{"formula": "alpha-GaN", "case": "Li substitutional on Ga neighboring a S substitutional on N, charge +1, spin 1, about Cs symmetry, nucleus: Ga with 3 N at 1.91 to 1.93 Å and 1 S at 2.29 Å, 4.87 Å from the atom with the most spin", "xc": "hybrid DFT (HSE06)", "quadrupole coupling eQVzz/h of ⁶⁹Ga [MHz]": 36.6, "field-gradient asymmetry η": 0.27, "net spin on the atom (in its Voronoi cell) [electrons]": 0.005, "net p spin on the atom (in its PAW sphere) [electrons]": 0.002, "net d spin on the atom (in its PAW sphere) [electrons]": 0.002}
{"formula": "beta-Ga2O3", "case": "interstitial C, charge +1, spin 1/2, about C1 symmetry, nucleus: Ga with 6 O at 1.91 to 2.10 Å, 2.76 Å from the atom with the most spin", "xc": "r²SCAN on HSE06 geometries", "remark": "this charge is never the stable one", "quadrupole coupling eQVzz/h of ⁶⁹Ga [MHz]": 14.2, "net spin on the atom (in its Voronoi cell) [electrons]": 0.008}
{"formula": "monoclinic ZrO2", "sg": "P21/c", "case": "Ga on Zr's site next to Ta on Zr's site, charge +1, spin 1/2, about C1 symmetry, nucleus: Ga with 6 O at 1.91 to 2.15 Å, part of the defect, 2.15 Å from the atom with the most spin", "xc": "DD-PBE0 on HSE06 geometries", "remark": "a lower, rearranged state exists", "quadrupole coupling eQVzz/h of ⁶⁹Ga [MHz]": 21.6, "net spin on the atom (in its Voronoi cell) [electrons]": -0.007}
{"formula": "cubic MgO", "sg": "Fm-3m", "case": "Ga substitutional on Mg neighboring a Na substitutional on Mg, charge -1, spin 1/2, about C2v symmetry, nucleus: Ga with 6 O at 2.08 to 2.29 Å, part of the defect and with the most spin", "xc": "r²SCAN on HSE06 geometries", "remark": "this charge is never the stable one; the sign means little, as η is near 1", "quadrupole coupling eQVzz/h of ⁶⁹Ga [MHz]": 4.51}
{"formula": "4H-SiC", "case": "Ga substitutional on Si neighboring a vanadium substitutional on Si, 4H polytype, charge -1, spin 1/2, on the hexagonal site of Si and the quasi-cubic site of Si, about Cs symmetry, nucleus: Ga with 4 C at 1.99 to 2.02 Å, part of the defect, 3.08 Å from the atom with the most spin", "xc": "DD-PBE0 on HSE06 geometries", "quadrupole coupling eQVzz/h of ⁶⁹Ga [MHz]": 12.3, "net spin on the atom (in its Voronoi cell) [electrons]": -0.003}
{"formula": "ordered Hf0.5Zr0.5O2", "sg": "Pc", "case": "Ga substitutional on Hf neighboring a La substitutional on Zr, polar orthorhombic phase, Hf and Zr in alternate (001) planes, charge -1, spin 1/2, about C1 symmetry, nucleus: Ga with 5 O at 1.89 to 2.10 Å, part of the defect, 2.69 Å from the atom with the most spin", "xc": "hybrid DFT (HSE06)", "remark": "this charge is never the stable one", "quadrupole coupling eQVzz/h of ⁶⁹Ga [MHz]": 15.3, "field-gradient asymmetry η": 0.70, "net spin on the atom (in its Voronoi cell) [electrons]": -0.005, "net s spin on the atom (in its PAW sphere) [electrons]": -0.002, "net p spin on the atom (in its PAW sphere) [electrons]": -0.004}
{"formula": "monoclinic ZnGaInO4", "sg": "P2/m", "case": "Li substitutional on Zn neighboring a Mg substitutional on Zn, Ga and Zn ordered in rows, charge 0, spin 1/2, about C1 symmetry, nucleus: Ga with 5 O at 1.87 to 2.11 Å, 1.91 Å from the atom with the most spin", "xc": "DD-PBE0 on HSE06 geometries", "remark": "the sign means little, as η is near 1", "quadrupole coupling eQVzz/h of ⁶⁹Ga [MHz]": -13.0}
{"formula": "rutile GeO2", "case": "Ga substitutional on Ge neighboring a Ga substitutional on Ge, charge 0, spin 1, about Cs symmetry, nucleus: Ga with 6 O at 1.87 to 2.08 Å, part of the defect, 2.04 Å from the atom with the most spin", "xc": "hybrid DFT (HSE06)", "quadrupole coupling eQVzz/h of ⁶⁹Ga [MHz]": 20.0, "field-gradient asymmetry η": 0.62, "net spin on the atom (in its Voronoi cell) [electrons]": -0.011, "net s spin on the atom (in its PAW sphere) [electrons]": -0.005, "net p spin on the atom (in its PAW sphere) [electrons]": -0.010, "net d spin on the atom (in its PAW sphere) [electrons]": -0.002}
{"formula": "alpha-Al2O3", "case": "Ga substitutional on Al neighboring a Mg substitutional on Al, charge 0, spin 1/2, about C1 symmetry, nucleus: Ga with 5 O at 1.84 to 2.08 Å, part of the defect, 2.33 Å from the atom with the most spin", "xc": "hybrid DFT (HSE06)", "quadrupole coupling eQVzz/h of ⁶⁹Ga [MHz]": 26.1, "field-gradient asymmetry η": 0.21, "net spin on the atom (in its Voronoi cell) [electrons]": -0.001, "net s spin on the atom (in its PAW sphere) [electrons]": -0.004, "net p spin on the atom (in its PAW sphere) [electrons]": -0.005, "net d spin on the atom (in its PAW sphere) [electrons]": 0.007}